Calculated properties

compound, space group, case, functional, remark, result, experimental value
Mg2Rh3Si, "Cmmm, orthorhombic", -, r²SCAN, -, crystal density 7.74 g cm⁻³; decomposition energy ΔE_d (compound minus competing phases) -32 meV/atom; cohesive energy 4.84 eV atom⁻¹; electronic density of states at the Fermi level N(E_F) 0.21 per eV per atom, -
MgPd8, I4/mmm, temperature: 300, "Boltzmann equation in PET-MAD, on a structure that the potential relaxed and DFT didn't", -, "average fractional linewidth Γ/ω at T = 300 K from the phonon BTE with an ML potential 2.07 %; proportion of heat-carrying phonon scattering due to 4-phonon interactions at 300 K (Peierls-Boltzmann equation, machine-learning force field) 8.7 %; phonon mean free path at 50% cumulative lattice thermal conductivity at 300 K (BTE, machine-learning potential) 8.9 nm", -
LuO4Pa, "P4/mmm, tetragonal", -, r²SCAN, -, modulus of rigidity (G) 95 GPa; Young's modulus of elasticity 249 GPa, -
Ti5Te4, I4/m, no spin, r2SCAN+rVV10, -, modulus of rigidity (G) 37.3 GPa; Young's modulus of elasticity 96 GPa, -
tetragonal O3PbV, -, -, r²SCAN, -, modulus of rigidity (G) 45 GPa; Young's modulus of elasticity 109 GPa, -
C4H6O2S2, "P-1, triclinic", -, r2SCAN+rVV10, -, formation energy from the elements -0.37 eV atom⁻¹, -
IrMoSi, "Pnma, orthorhombic", (012) slab, r²SCAN, -, work function 4.63 eV, -
CrIn4, Im-3m, (310) surface, r²SCAN, -, surface energy γ 0.79 J/m^2, -
AlI3, "C2/m, monoclinic", -, r²SCAN, -, crystal density 3.66 g cm⁻³; decomposition energy ΔE_d (compound minus competing phases) -198 meV/atom; cohesive energy 2.61 eV atom⁻¹, "AlI3 (P21/c): density 3.98 g/cm³ (288 to 298 K), cohesive energy 2.46 eV per atom (heats of formation)"
CaHoO6V2, "Pc, monoclinic", (100) slab, r²SCAN, -, surface energy γ 1.50 J/m^2, -
alpha-BeO4S, -, -, "diffusion Monte Carlo on cohesion (with LDA's fixed nodes, against r2SCAN)", -, change in cohesive energy on going from DFT to diffusion QMC -0.13 eV atom⁻¹, -
BeSe2Zn, "I-42d, tetragonal", -, HSE, -, calculated electronic band gap 3.61 eV, -
B4NbTi2, "Imm2, orthorhombic", "double counting: fixed, bands: r2scan, kelvin: 600", "r2SCAN+DMFT at 600 K with a fixed double counting, paramagnetic", -, "E_g (DMFT, paramagnetic) 0.0 eV; m*/m_band (DMFT) 1.10; DMFT Sommerfeld coefficient C_el/T per formula unit 4.7 mJ/(mol K²); max. long-lived local moment m_z (DMFT, PM phase) 0.05 μB; largest instantaneous local magnetic moment along one axis from DMFT 1.69 μB", -
Ca3SbN, Pm-3m, -, the RPA on formation and cohesion (on r2SCAN's orbitals), -, E_coh (RPA) 3.63 eV atom⁻¹; compound formation energy from RPA total energies -1.20 eV atom⁻¹, -
O4VZn2, "Imma, orthorhombic", (211) slab, r²SCAN, may be polar, surface energy γ 1.07 J/m^2, -
SrGeSe2, Cc, -, r2SCAN+rVV10, -, modulus of rigidity (G) 11 GPa; Young's modulus of elasticity 29 GPa, -
BrSb2Te, "R-3m, rhombohedral", -, HSE, -, calculated electronic band gap 0.30 eV, -
LaZn3As3, Pnma, -, HSE, -, calculated direct gap E_g^dir 0.58 eV, -
D022-TiGa3, I4/mmm, (101) surface, r²SCAN, -, work function 4.52 eV, -
ThUC2, R-3m, -, r²SCAN, -, bulk elastic modulus 144 GPa, -
CuSc2Si3, "Fmmm, orthorhombic", (102) slab, r²SCAN, -, surface energy γ 1.29 J/m^2, -
CoPu3, "Cmcm, orthorhombic", no spin, r²SCAN, -, formation energy from the elements 0.80 eV atom⁻¹, -
CRe2, "P63/mmc, hexagonal", (10-10) slab, r²SCAN, -, work function 5.06 eV, -
Nowotny–Juza LiPZn, -, "gap: HSE06, wavelength: 589, thickness: 500", "r2SCAN with independent particles and HSE06's gap, where absorption reaches 1 per μm", "by direct transitions alone, 0.73 eV above the indirect gap", absorption onset (α = 1 μm⁻¹) 2.62 eV, -